Computed values

the gas-phase dissociative electron attachment e⁻ + AlH2(NHtBu) → AlH(NHtBu) + H⁻ was studied in CCSD(T)//ωB97X-D3(BJ) (remark: not checked against measurements), where its thermochemical threshold at 0 K equals 2.92 eV. Ta(NtBu)(NEt2)3 adsorbed on amorphous InGaZnO4 with 6.9 OH per nm² (coverage 0.43 per nm², intact) was studied in rev-vdW-DF2//r2SCAN+rVV10 (remark: not checked against measurements; one small patch, and a learned potential made the glass; the surface is metastable, as it has a lower form; a bond of the surface opens), where its binding energy to the surface (negative if bound) equals -1.29 eV. The Pd_{Zr} defect in polar orthorhombic ZrO2 was studied in DD-RSH-CAM, where its PL FWHM (300 K, electron capture, initial charge -1) equals 0.82 eV. Bis(cyclopentadienyl)dimethylhafnium adsorbed on β-Si3N4(0001) surface terminated with 6.0 OH nm⁻² and 6.0 NH nm⁻² (1.50 nm² cell) was studied in transition-state theory on ωB97M-V//r2SCAN+rVV10 (remark: not checked against measurements; the slab has a lower form), where its Arrhenius activation energy for molecular desorption (250 °C) equals 0.65 eV, its 150 °C rate constant for desorption as the intact molecule, as log10(k/s⁻¹) equals 9.8, its 250 °C rate constant for desorption as the intact molecule, as log10(k/s⁻¹) equals 11.3, its 350 °C rate constant for desorption as the intact molecule, as log10(k/s⁻¹) equals 12.3 and its 450 °C rate constant for desorption as the intact molecule, as log10(k/s⁻¹) equals 13.0. MoCl5 adsorbed on a full inhibitor layer of aniline (bound by aniline → C6H6N* + H*; 4.5 per nm²), less one molecule per cell, on clean (001) surface of C54-type TiSi2 (1.57 nm² cell) was studied in r2SCAN+rVV10 (remark: not checked against measurements; the slab has a lower form), where its non-dissociative adsorption energy (negative if bound) equals -2.42 eV. Within r2SCAN+rVV10, the reaction Br(g) → Br(surface) on Mo(110) surface carrying 7.2 adsorbed bromine atoms per nm², with no termination before adsorption (0.84 nm² cell) (remark: this method missed its lab check) is found to have an avg. reaction energy, zero to current coverage of -4.04 eV. An O atom (of a hydroxyl; neighbours Zn at 1.92 Å (which has 4 O), In at 2.18 Å (5 O); H at 0.990 Å; 0.99 Å from the defect) at interstitial H (charge +1; as a hydroxyl; nearest metals Zn at 2.4 Å, In at 2.5 Å, Ga at 2.5 Å, Ga at 2.5 Å and Zn at 2.6 Å) in amorphous In-Ga-Zn oxide (In:Ga:Zn = 2:1:2) (1 eV broadening, energy scale calibrated to ZnO's measured peak) was studied in r2SCAN with half a core hole (remark: such values missed their lab check; a learned potential made the glass), where its E_onset (O K-edge, σ = 0.25 Mb) equals 533.78 eV, its E_centroid (O K-edge XAS, 528–548 eV) equals 539.84 eV and its O K-edge absorption peak energy (single peak) equals 539.2 eV. the reaction SiHN(C(CH3)(NCH3))(CH3)* → Me-amd* + SiH* on Ru(10-11) (Me-amd: N,N'-dimethylacetamidinate) was studied in harmonic transition-state theory on rev-vdW-DF2 (remark: this method missed its lab check on barriers), where its log10(k_f/s⁻¹) at 200 °C equals 9.2, its log10(k_f/s⁻¹) at 300 °C equals 9.9, its log10(k_f/s⁻¹) at 400 °C equals 10.3 and its log₁₀(k_−1/s⁻¹), reverse step, per site with θ = 1 for each reacting adsorbate, T = 300 °C equals 4.5. Within r2SCAN meta-GGA, the CsCl-type RuAl Σ3 (112)[1-10] symmetric tilt boundary with Ag replacing Al (2.29 solute atoms per nm²) (remark: a lower, rearranged form isn't counted) is found to have a shortest Ag–Al interatomic distance of 2.55 Å, a shortest Ag–Ru interatomic distance of 2.64 Å, a Bader charge q_B of the Ag impurity of -0.42 e and an expansion normal to the boundary relative to the clean boundary of 0.03 Å. Li and Hf co-doped wurtzite GaN (4.17% and 8.33% of cation sites, respectively) (stress-free, one quasi-random Ga42Hf4Li2N48 cell) was studied in DFT-LDA (remark: the same calculation in HSE06 missed its lab check), where its calculated bandgap energy (counting any defect levels) equals 1.7 eV. S substituting for Al at the coincidence interface of Al3Sc(111) with Ti(0001) (one solute atom per 0.87 nm², matched at 1:4 surface cells, rotated by 0°, Ti strained by -1.6% and -1.6%) was studied in r2SCAN meta-GGA (remark: this method missed its lab check; an idealized interface, with no sites tried inside the Ti; the conductor would break within itself first), where its Rice-Wang strengthening energy per solute atom (positive = strengthening, negative = embrittling), solute remaining on the Al3Sc surface equals -0.49 eV and its change in interfacial work of separation ΔW_sep per area, solute on the Al3Sc side after fracture equals -0.09 J m-2. Within r2SCAN meta-GGA, S substituting for Ir at the Σ3 (111)[1-10] symmetric tilt grain boundary in CsCl-type IrAl (most stable site, one solute atom per 0.62 nm²) is found to have a shortest S-Al distance from the solute of 2.26 Å, a shortest S-Ir distance from the solute of 2.29 Å, a Bader charge of the sulfur solute of -1.35 e and a V_Voronoi of the S solute of 16.3 Å³. Within r2SCAN meta-GGA, ZnO in the wurtzite structure ((0001) film at +2% biaxial strain) (remark: not checked against measurements) is found to have a longitudinal sound velocity v_33^D of 6.09 km s⁻¹. Within optB88-vdW//rev-vdW-DF2, the surface reaction NH_ad → H_ad + N_ad on Rh(111) in the presence of 4.0 preadsorbed C per nm² (1.01 nm² cell) (remark: the same calculation in rev-vdW-DF2 missed its lab check on clean surfaces' barriers) is found to have a reverse barrier referenced to the products adsorbed separately of 0.85 eV and a transition-state energy relative to that on the clean surface, both referenced to the gas phase of 0.35 eV. Within HSE06 hybrid DFT, the Va_{In} defect in bixbyite In2O3 (charge 0, spin 1/2, on the In site with 6 O at a mean 2.19 Å, about C2 symmetry, nucleus: In with 5 O at 2.09 to 2.19 Å, 2.51 Å from the atom with the most spin, mean of 2 alike) is found to have an e²Qq/h of ¹¹⁵In of 294 MHz, a η of 0.21, a Voronoi atomic spin population ρ of -0.001 electrons, a spin-up minus spin-down s occupation in the atom's PAW sphere of -0.001 electrons, a p-orbital spin population in the atom's PAW sphere of -0.001 electrons and a d contribution to the site's PAW-sphere spin magnetisation of 0.001 electrons. Within r2SCAN+rVV10//rev-vdW-DF2, *CH2CHCHO → *CHCHCHO + *H over Cu(111) (remark: not checked against measurements) is found to have a reaction energy with each species adsorbed separately of 0.53 eV.